PBE+U run on Mn2Cr3O8 (P63mc) finished: lattice constant a = 5.997 Å, lattice constant c = 9.084 Å
Tersoff (force field) run on orthorhombic tridymite (SiO2) (C2221), +2% biaxial strain in the (001) plane, other dimensions held finished: energy relative to the unstrained cell = 6.101 meV/atom, mean in-plane stress, positive in tension = 3.047 GPa